{"formula": "monoclinic ordered ZrS1.75Se0.25", "sg": "Cm", "case": "2D form, 1L", "xc": "r²SCAN", "IP [eV]": 6.6}
{"formula": "Mg4YPt2", "sg": "P42/mnm", "xc": "PET-OMAD-S (machine-learned potential)", "C44 [GPa]": 28.84, "Voigt-Reuss-Hill Poisson ratio ν_VRH": 0.344, "isotropic aggregate VP [km/s]": 3.811, "S-wave velocity of the polycrystalline material [km/s]": 1.860, "Debye temperature from elastic wave velocities [K]": 230.2}
{"formula": "monoclinic ordered Cd0.5Zn0.5Se0.875Te0.125", "sg": "Pm", "case": "In replacing Zn (site 4 of 4), 1 of 8 replaced", "xc": "r²SCAN", "remark": "doubtful: the moment doesn't fit the electron count, so bands are partly filled on this k-mesh", "net spin magnetic moment per cell [μ_B]": 0.667, "highest spin magnetic moment among all atomic sites [μ_B]": 0.145}
{"formula": "CdHgSTe", "sg": "Pm", "case": "neutral Cd vacancy (next to 2 S and 2 Te), 24-atom cell", "xc": "HSE", "remark": "doubtful: the run may have ended in a false, metastable or unconverged electronic or spin state", "theoretical largest spacing between adjacent energy levels near the Fermi level [eV]": 0.674, "theoretical energy gap between occupied and unoccupied states [eV]": 0.000}
{"formula": "tetragonal ordered Ta0.8Nb0.2Mo", "sg": "P4/mmm", "case": "(110) surface plane, 6.8 Å thick film", "xc": "HSEsol", "remark": "doubtful: it includes the strain energy of another functional's geometry", "γ_surf [J m-2]": 3.3}
{"formula": "tetragonal Nb4N5", "sg": "I4/m", "xc": "HSE", "average DOS within approximately ±0.2 eV of the Fermi level [states/eV per atom]": 0.158}
{"formula": "tetragonal La2Rh3AuSb4", "sg": "P-4m2", "xc": "r²SCAN+SOC", "average DOS within approximately ±0.4 eV of the Fermi level [states/eV per atom]": 0.464}
{"formula": "CrPt6Au", "sg": "P4/mmm", "case": "Ga substituting for Au, 1 in 4", "xc": "r²SCAN+rVV10", "average DOS within approximately ±0.4 eV of the Fermi level [states/eV per atom]": 0.982, "spin polarization near EF [%]": 28.65, "highest spin magnetic moment among all atomic sites [μ_B]": 2.942}